Computed values

| Formula | Symmetry | Case | Theory | Bulk modulus [GPa] |
|---|---|---|---|---|
| intermetallic CoPt<sub>4</sub>Cu<sub>3</sub> | #156 | - | EAM (force field) | 186 |
| intermetallic AgNiSn | #216 | - | PET-OMat-S (machine-learned potential) | 94 |
| CuHf | Pm-3m | - | MACE-MPA-0 (machine-learned potential) | 121 |
| Ba<sub>2</sub>CdSeO<sub>6</sub> | #225 | - | PBEsol | 128 |
| Mg3Pd4In2 | P-3m1 | - | r2SCAN | 105 |
| Mg2ZnGeO4 | C2/m | - | MACE-MPA-0 (machine-learned potential) | 138 |
| rubidium silver phosphide (Rb<sub>2</sub>AgP) | #63 | - | r2SCAN | 22 |
| Ba<sub>5</sub>Bi<sub>2</sub>OSe | #123 | - | MACE-MPA-0 (machine-learned potential) | 30 |
| AlPGeS | P3m1 | - | HSE06+D3 | 32 |
| Sc6MoO12 | R-3 | - | PBEsol0 | 190 |
| intermetallic WPd<sub>4</sub> | #87 | - | SevenNet-l3i5 (machine-learned potential) | 201 |
| Pd<sub>2</sub>PTe<sub>3</sub> | #164 | - | MACE-MPA-0 (machine-learned potential) | 32 |
| strontium lanthanum indium telluride (Sr<sub>2</sub>LaInTe<sub>4</sub>) | #10 | - | PET-OMat-S (machine-learned potential) | 31 |
| rubidium magnesium phosphide (RbMgP) | #129 | - | PET-OMAD-S (machine-learned potential) | 27 |
| CsRbMgFeH<sub>6</sub> | #156 | - | PET-OMat-S (machine-learned potential) | 21 |
| intermetallic LaRuZn<sub>4</sub> | #216 | - | rVV10 | 93 |
| ZnBe<sub>2</sub>S<sub>2</sub>Se | #21 | - | PBEsol | 93 |
| HfSi<sub>3</sub>C<sub>4</sub> | #215 | Imm2 order with 50% unlike pairs | PBEsol | 195 |
| Li2ZnSiO4 | C2/m | - | rigid-ion Morse (force field) | 154 |
| intermetallic Ir<sub>5</sub>Zn<sub>3</sub> | #65 | - | MACE-MPA-0 (machine-learned potential) | 229 |
| intermetallic Au<sub>4</sub>Ag<sub>4</sub>Cd | #139 | - | MACE-MPA-0 (machine-learned potential) | 96 |
| Zr<sub>3</sub>TiC<sub>2</sub>Sn<sub>2</sub> | #156 | - | PBEsol | 140 |
| CoAl5 | P4/mmm | - | PBEsol | 103 |
| VNiSi | P63/mmc | - | PBEsol | 220 |